* HfCrCuSe4 [#74]: Boltzmann equation in r2SCAN (remark: without scattering by spins) κ_L,max/κ_L,min (r2SCAN, 300 K) 1.31, r2SCAN phonon thermal conductivity κ_ph in the direction of poorest heat conduction at 300 K 3.60 W m⁻¹ K⁻¹, average lattice thermal conductivity at 300 K from the Boltzmann transport equation with r2SCAN 4.26 W m⁻¹ K⁻¹
* Ac2MnO5 [Pnma]: Boltzmann equation in r2SCAN (remark: without scattering by spins) κ_L,max/κ_L,min (r2SCAN, 300 K) 1.98, r2SCAN phonon thermal conductivity κ_ph in the direction of poorest heat conduction at 300 K 1.22 W m⁻¹ K⁻¹, average lattice thermal conductivity at 300 K from the Boltzmann transport equation with r2SCAN 1.76 W m⁻¹ K⁻¹